Computed values

Crystal, Case, Theory, Remark, Thermochemical reaction threshold ΔE(0 K) [eV]
gas-phase negative-ion formation process GeI + e⁻ → I⁻ + Ge, -, CCSD(T)//ωB97X-D3(BJ), not checked against measurements; an atom's spin-orbit lowering may be too small, -0.16
"dissociative attachment of a free electron to HNC (gas phase, products NH⁻ and C)", parent molecule: hydrogen isocyanide, B2GP-PLYP-D3(BJ)//ωB97X-D3(BJ), not checked against measurements, 8.72
the gas-phase ion-pair formation e⁻ + Sn(CH2SiMe3)Cl3 → Sn(CH2SiMe3)Cl2⁺ + Cl⁻ + e⁻, -, PBE0-D3(BJ)//ωB97X-D3(BJ), not checked against measurements, 7.48
gas-phase dissociative electron attachment e⁻ + MoCpMe → MoCp + CH3⁻, -, ωB97M-V//ωB97X-D3(BJ), not checked against measurements, 2.98
the gas-phase dissociative electron attachment e⁻ + SiHClBrI → SiHClI⁻ + Br, -, CCSD(T)//ωB97X-D3(BJ), not checked against measurements, 1.24
the gas-phase dissociative ionization e⁻ + SiEtF3 → SiF3⁺ + C2H5 + 2 e⁻, -, PBE0-D3(BJ)//ωB97X-D3(BJ), not checked against measurements, 13.24
the gas-phase dissociative ionization e⁻ + RuClBr2 → RuBr2 + Cl⁺ + 2 e⁻, -, PBE0-D3(BJ)//ωB97X-D3(BJ), not checked against measurements, 15.52
polar dissociation of an isolated ZnHF molecule to ZnH⁺ and F⁻ by electron impact, -, CCSD(T)//ωB97X-D3(BJ), not checked against measurements, 10.06
the gas-phase ion-pair formation e⁻ + AlHMeCl → AlMeCl⁺ + H⁻ + e⁻, -, CCSD(T)//ωB97X-D3(BJ), not checked against measurements, 9.82
gas-phase ion-pair formation e⁻ + ZnMePh → ZnMe⁺ + Ph⁻ + e⁻, -, PBE0-D3(BJ)//ωB97X-D3(BJ), not checked against measurements, 9.79
electron-induced dipolar dissociation (DD) of an isolated Pt(PF3) molecule into Pt⁺ and [PF3]⁻, -, CCSD(T)//ωB97X-D3(BJ), "not checked against measurements; includes a large, rough spin-orbit shift", 12.32
polar dissociation of an isolated TaOCl3 molecule to TaCl3⁺ and O⁻ by electron impact, -, B2GP-PLYP-D3(BJ)//ωB97X-D3(BJ), not checked against measurements, 14.45
gas-phase dissociative ionization e⁻ + MoMeCl5 → MoCl5 + CH3⁺ + 2 e⁻, -, B2GP-PLYP-D3(BJ)//ωB97X-D3(BJ), not checked against measurements, 10.38
the gas-phase dissociative ionization e⁻ + InHI → InH + I⁺ + 2 e⁻, -, ωB97M-V//ωB97X-D3(BJ), not checked against measurements, 11.86
gas-phase dissociative electron attachment e⁻ + Ga(vinyl)2 → Ga(vinyl)⁻ + C2H3, -, CCSD(T)//ωB97X-D3(BJ), not checked against measurements, 1.67
the gas-phase dissociative electron attachment e⁻ + ZrMeCl → ZrMe⁻ + Cl, -, ωB97M-V//ωB97X-D3(BJ), not checked against measurements; a ground state's spin is unsure, 4.54
gas-phase DEA reaction C2H5 + e⁻ → C2H4 + H⁻, parent molecule: ethyl radical, r²SCAN-D4//ωB97X-D3(BJ), not checked against measurements, 1.08
gas-phase ion-pair formation e⁻ + FeMe2 → FeMe⁺ + CH3⁻ + e⁻, -, ωB97M-V//ωB97X-D3(BJ), not checked against measurements, 9.65
polar dissociation of an isolated GaCl(AsH3) molecule to Ga(AsH3)⁺ and Cl⁻ by electron impact, -, PBE0-D3(BJ)//ωB97X-D3(BJ), not checked against measurements, 6.56
"gas-phase electron–GeFI3 collision process yielding the GeI3⁺ fragment ion, a neutral F atom and 2 free electrons", -, PBE0-D3(BJ)//ωB97X-D3(BJ), not checked against measurements, 12.22
gas-phase dissociative ionization e⁻ + ZnMe(OiPr) → ZnMe⁺ + OiPr + 2 e⁻, -, PBE0-D3(BJ)//ωB97X-D3(BJ), not checked against measurements, 10.92
"process SbH2(SiH3)(g) + e⁻ → SbH(SiH3)⁺(g, rearranged) + H(g) + 2e⁻", -, r²SCAN-D4//ωB97X-D3(BJ), not checked against measurements, 10.88
polar dissociation of an isolated TiF4 molecule to TiF3⁺ and F⁻ by electron impact, -, B2GP-PLYP-D3(BJ)//ωB97X-D3(BJ), not checked against measurements, 11.71
neutral Cl-loss channel leading to the loose ion–neutral complex [SnCl3·THF]⁻ in gas-phase DEA to SnCl4·THF, thf: tetrahydrofuran, r²SCAN-D4//ωB97X-D3(BJ), not checked against measurements, -0.29
gas-phase dissociative ionization e⁻ + SnCl3(OtBu) → SnCl3 + OtBu⁺ (rearranged) + 2 e⁻, -, r²SCAN-D4//ωB97X-D3(BJ), not checked against measurements, 8.87
gas-phase dissociative attachment (e + W(CO)5(NH3) → NH3 + W(CO)5⁻), -, PBE0-D3(BJ)//ωB97X-D3(BJ), not checked against measurements, -0.83
the gas-phase dissociative electron attachment e⁻ + SnMe3(CF3) → SnMe2(CF3)⁻ + CH3, -, PBE0-D3(BJ)//ωB97X-D3(BJ), not checked against measurements, 0.69
reaction B2Br4(g) + e⁻ → BBr2⁺(g) + BBr2(g) + 2e⁻, parent molecule: diboron tetrabromide, CCSD(T)//ωB97X-D3(BJ), not checked against measurements, 11.44
RuH(CO)2⁺ + CO + 2e⁻ channel in electron ionization of gas-phase RuH(CO)3, -, CCSD(T)//ωB97X-D3(BJ), not checked against measurements, 8.89
gas-phase dissociative ionization e⁻ + Ir(CO)(CNMe) → Ir(CNMe)⁺ + CO + 2 e⁻, CNMe: methyl isocyanide, B2GP-PLYP-D3(BJ)//ωB97X-D3(BJ), not checked against measurements, 9.87
electron-impact ion-pair formation from gas-phase CF3CF2CHF2 yielding CHF2CF2⁺ and CF3⁻, "parent molecule: 1,1,1,2,2,3,3-heptafluoropropane", r²SCAN-D4//ωB97X-D3(BJ), not checked against measurements, 11.11
gas-phase reaction e + NbCl → Cl⁺ + Nb + 2e, -, ωB97M-V//ωB97X-D3(BJ), not checked against measurements, 17.52